Simulation summary

Task: estimate the r2SCAN result for YPt2Al2 (space group P4/nmm).
Answer: density 9.74 g/cm³, energy above competing phases 2 meV/atom, cohesive energy 5.74 eV/atom and states at Fermi level 0.57 per eV per atom

Task: estimate the r2SCAN+rVV10 result for LaPtAlSi (space group Cmcm).
Answer: density 7.98 g/cm³, cohesive energy 5.84 eV/atom and states at Fermi level 0.60 per eV per atom

Q: What does r2SCAN give for Sn2TaS2 (space group R3m)?
A: The width of the clear window above the lowest plasmon is 0.00 eV, the width of the hyperbolic range of photon energy is 0.00 eV, the chroma C* is 8, the lightness L* is 81, the redness a* is 2 and the yellowness b* is 7.

Q: What does r2SCAN give for Hf2CuH3 (space group P4/nmm)?
A: The energy of formation is -0.4 eV/atom.

Q: What does r2SCAN+rVV10 give for Sb5O7I (space group P-62c)?
A: The energy of formation is -1.3 eV/atom.

Q: What does r2SCAN+rVV10 give for BaAu2P4 (space group Fddd)?
A: The energy of formation is -0.5 eV/atom.

Task: estimate the r2SCAN+rVV10 result for SrGa2Al2 (space group I4/mmm) (wavelength: 633, thickness: 10).
Answer: least plasma energy over polarisations 2.87 eV, reflectance at 633 nm 52 %, plasmonic quality −ε1/ε2 at 633 nm 0.00, lightness L* 81, redness a* -5 and yellowness b* -1

Task: estimate the PBEsol with the coupling to phonons result for Zr2RuRh (space group Fm-3m).
Answer: Sommerfeld coefficient γ 12.26 mJ/(mol K²)

Task: estimate the r2SCAN result for CaAl (space group Cmcm).
Answer: width of the hyperbolic range of photon energy 0.50 eV, chroma C* 4, lightness L* 81, redness a* 1, yellowness b* 4 and least plasma energy over polarisations 2.42 eV

Task: estimate the r2SCAN result for Hf2In5 (space group P4/mbm).
Answer: spin polarisation of the current, negative for the minority spin 0.0 %, lowest plasma frequency of any direction 2.17 eV, highest plasma frequency of any direction 4.93 eV, resistivity times mean free path 22.0 10⁻¹⁶ Ω m², resistivity times mean free path, along the best axis 10.5 10⁻¹⁶ Ω m² and resistivity times mean free path, along the worst axis 49.0 10⁻¹⁶ Ω m²

In the lab, HfB2 (P6/mmm) shows a formation enthalpy of -336.6 kJ/mol (hexagonal, 298 K).
Q: What does r2SCAN give for AlB2-type HfB2 (space group P6/mmm)?
A: The energy of formation is -1.1 eV/atom.

Q: What does r2SCAN+rVV10, averaged at 300 K give for Li3CuS2 (space group Ibam)?
A: The mean hole mass is 0.99 mₑ.

Q: What does r2SCAN+D3 give for Na2BeH4 (space group Fddd)?
A: The calculated least direct gap is 5.56 eV.

Task: estimate the r2SCAN+rVV10 result for KAsS2 (space group Cc).
Answer: density 2.68 g/cm³ and cohesive energy 3.28 eV/atom

Task: estimate the r2SCAN result for NdRu2Si2 (space group I4/mmm).
Answer: energy of formation -0.9 eV/atom

Q: What does PBEsol give for LiTi2Al3 (space group Cmmm)?
A: The density is 3.28 g/cm³ and the states at Fermi level is 0.50 per eV per atom.

Task: estimate the r2SCAN+rVV10 result for LiPb2SbTe4 (space group C2/m).
Answer: volume 31 Å³/atom

Q: What does GW (G0W0 from r2SCAN) give for CdSb2Br2 (space group R-3m) (start: r²SCAN)?
A: The calculated band gap is 1.4 eV.

Task: estimate the r2SCAN+U result for MnVO3-I.
Answer: net moment 0.0 μB/atom

Task: estimate the r2SCAN result for barium zirconium borate (space group R-3).
Answer: density 4.37 g/cm³, energy above competing phases -29 meV/atom and cohesive energy 6.89 eV/atom

Q: What does HSE06 give for lanthanum oxytelluride (space group I4/mmm)?
A: The calculated least direct gap is 3.06 eV.

Q: What does r2SCAN give for LuScS2 (space group P4/mmm)?
A: The energy of formation is -2.1 eV/atom.

Q: What does r2SCAN+D4 give for CdI2-type titanium ditelluride?
A: The resistivity times mean free path, along the worst axis is 72.7 10⁻¹⁶ Ω m² and the mean plasma frequency within the layers is 2.96 eV.

Experiment gives OsGe2 (C2/m) a density of 11.9 g/cm³ (monoclinic, X-ray density).
Task: estimate the r2SCAN result for OsGe2 (space group C2/m).
Answer: density 11.82 g/cm³, energy above competing phases -11 meV/atom, cohesive energy 5.35 eV/atom and states at Fermi level 0.09 per eV per atom

Task: estimate the r2SCAN result for ZnMo3S4 (space group P1).
Answer: density 5.62 g/cm³, energy above competing phases 12 meV/atom and cohesive energy 4.56 eV/atom

Task: estimate the r2SCAN result for CsKV2S6 (space group P1).
Answer: net moment 0.0 μB/atom

Q: What does r2SCAN give for ScSbO4 (space group P2/c)?
A: The mean electron mass is 0.59 m_e.

Q: What does r2SCAN+rVV10 give for ZnAl2SiP4 (space group Pmn2_1) (remark: without LO-TO splitting)?
A: The top optical phonon is 487 cm-1.

Q: What does r2SCAN give for Ba2Au3Ge5 (space group Ibam) (metal: Na)?
A: The reduction limit against Na is 0.64 V and the capacity for Na of the first step of reduction is 44 mAh/g.

Q: What does r2SCAN+rVV10 give for Ba2PbO3 (space group Immm)?
A: The net moment is 0.0 μB/atom.

Q: What does HSE06 give for NaAlS2 (space group R-3m)?
A: The calculated band gap is 3.5 eV.

Task: estimate the r2SCAN result for TiTc2Ge (space group Fm-3m).
Answer: density 9.20 g/cm³, energy above competing phases 121 meV/atom, cohesive energy 5.68 eV/atom and states at Fermi level 0.91 per eV per atom